{"compound": "Mg at the Σ5 (210)[001] symmetric tilt grain boundary in fcc Ir", "system": "substituting for Ir 1.8 Å from the boundary plane, one solute atom per 0.83 nm²", "method": "r2SCAN", "remark": "this method missed its lab check", "segregation energy ΔE_seg from a bulk Ir substitutional site (negative if bound) [eV]": -0.25}